First-principles data

Calculations on Cu2SiO3 (Cmc21) (-0.8% isotropic strain within the (100) plane) with r²SCAN+D3(BJ) yield an energy relative to the unstrained cell of 0.930 meV/atom and a mean in-plane stress, positive in tension of -1.205 GPa.